Relaxed structures from a DFT study of Al on Hf's site next to F on O's site in HfO2 (Pca21); on the O site with 3 Hf at a mean 2.10 Å

They can include metastable forms, forms that only their symmetry keeps from distorting, and reference structures, such as a clean host or a free molecule. Many lattices were held, and may come from another functional. Learned potentials proposed many of the starting structures, and made any amorphous part.

A supercell with the defect (1 Al, 1 F, 47 Hf and 95 O atoms, charge +1, net moment 1 μB), relaxed in HSE06:
144
Lattice="-5.2461 -10.0602 5.0588 -5.2461 5.0301 -10.1176 5.2461 -5.0301 -10.1176" pbc="T T T"
Hf -0.155 -1.128 -17.746
O -1.385 0.208 -16.499
O -1.419 -4.836 -16.435
O -0.703 -2.156 -15.919
Al -4.935 -9.085 -15.15
Hf -2.47 -6.185 -15.158
Hf 0.158 -3.841 -15.171
Hf -2.435 -1.163 -15.197
O -3.884 -5.253 -13.881
O -1.245 -4.847 -13.914
O -3.835 -0.201 -13.924
O -1.211 0.187 -13.944
O -1.967 -7.209 -13.364
O -4.552 -2.874 -13.362
O 0.703 -2.852 -13.374
O -1.921 -2.17 -13.377
F -4.563 -7.864 -13.216
Hf 2.451 -3.887 -12.66
Hf -0.176 -1.172 -12.656
Hf -2.808 1.171 -12.657
Hf -2.697 -8.92 -12.584
Hf -0.189 -6.199 -12.639
Hf -5.474 -6.085 -12.578
Hf -2.804 -3.844 -12.629
O 3.72 -4.98 -11.499
O -4.008 -10.244 -11.393
O 1.154 -5.19 -11.387
O -1.436 -4.847 -11.378
O -4.03 -0.182 -11.39
O -1.41 0.193 -11.4
O -1.39 -9.89 -11.348
O -4.048 -5.192 -11.349
O -0.725 -7.219 -10.852
O -0.689 -2.169 -10.85
O -3.328 2.183 -10.858
O -3.327 -7.883 -10.836
O -5.949 -7.186 -10.823
O 2.008 -2.86 -10.834
O -3.33 -2.844 -10.835
O -5.956 -2.167 -10.817
Hf -2.444 -11.263 -10.083
Hf -5.055 -8.877 -10.11
Hf 0.189 -8.874 -10.101
Hf -2.45 -6.202 -10.097
Hf 2.809 -6.191 -10.134
Hf -5.072 -3.831 -10.07
Hf 0.175 -3.85 -10.111
Hf -2.448 -1.162 -10.118
Hf -5.07 1.171 -10.121
O 4.174 -4.797 -8.997
O 1.452 -5.191 -8.862
O -1.186 -4.848 -8.854
O -3.838 -0.183 -8.853
O -1.218 0.194 -8.866
O -3.822 -10.242 -8.849
O -1.189 -9.881 -8.827
O -3.827 -5.21 -8.832
O -6.47 -4.837 -8.833
O -6.46 0.198 -8.846
O -1.886 -12.245 -8.28
O -4.523 -7.892 -8.292
O 0.731 -7.873 -8.313
O -7.154 -7.208 -8.309
O -1.905 -7.217 -8.309
O 3.347 -7.158 -8.299
O -4.542 -2.85 -8.289
O 0.745 -2.827 -8.339
O -7.187 -2.175 -8.277
O -1.909 -2.182 -8.327
O -4.512 2.221 -8.349
Hf -0.127 -11.252 -7.61
Hf -2.778 -8.904 -7.562
Hf 2.468 -8.856 -7.58
Hf -5.426 -6.208 -7.575
Hf -0.164 -6.202 -7.582
Hf -8.089 -3.869 -7.559
Hf -2.797 -3.851 -7.568
Hf 2.478 -3.839 -7.61
Hf -5.442 -1.17 -7.572
Hf -0.189 -1.177 -7.585
Hf -2.805 1.177 -7.586
O -4.042 -10.252 -6.32
O 1.208 -10.254 -6.313
O -1.401 -10.032 -6.291
O -9.364 -5.187 -6.287
O -4.048 -5.221 -6.31
O 1.226 -5.216 -6.336
O -1.414 -4.86 -6.325
O -6.707 -4.841 -6.296
O -4.057 -0.178 -6.328
O -1.419 0.179 -6.348
O -0.481 -12.559 -5.753
O -3.314 -7.914 -5.766
O 1.916 -7.895 -5.765
O -5.957 -7.187 -5.768
O -0.721 -7.243 -5.806
O -3.361 -2.852 -5.786
O 1.925 -2.861 -5.8
O -6.03 -2.199 -5.775
O -0.721 -2.19 -5.811
O -3.328 2.161 -5.768
O -8.746 -2.85 -5.664
Hf -5.091 -8.882 -5.074
Hf 0.177 -3.857 -5.057
Hf -2.459 -1.174 -5.064
Hf -2.509 -11.225 -4.986
Hf 0.176 -8.887 -5.047
Hf -7.716 -6.208 -5.034
Hf -2.454 -6.204 -5.05
Hf -5.082 -3.857 -5.041
O -3.85 -10.244 -3.797
O -1.246 -9.836 -3.782
O -3.828 -5.218 -3.786
O -9.056 -5.066 -3.815
O -6.433 -4.851 -3.762
O -1.203 -4.857 -3.803
O -3.857 -0.202 -3.804
O -1.217 0.182 -3.838
O -4.549 -7.895 -3.256
O 0.712 -2.859 -3.272
O -1.918 -2.199 -3.299
O -1.871 -12.204 -3.235
O -7.174 -7.18 -3.234
O -1.919 -7.192 -3.244
O -4.559 -2.859 -3.247
Hf -2.817 -8.857 -2.522
Hf -5.399 -6.216 -2.511
Hf -0.173 -6.202 -2.522
Hf -2.793 -3.852 -2.523
Hf -0.202 -1.172 -2.519
O -4.035 -10.253 -1.265
O -1.419 -9.86 -1.254
O -1.415 -4.857 -1.268
O -4.032 -5.216 -1.248
O -3.334 -7.88 -0.738
O -5.955 -7.214 -0.716
O -3.338 -2.847 -0.733
O -0.717 -2.216 -0.743
Hf -2.461 -11.246 0.025
Hf -5.075 -8.9 -0.007
Hf -2.454 -6.206 0.013
O -3.837 -10.253 1.285
O -3.831 -5.212 1.283
O -4.515 -7.884 1.762
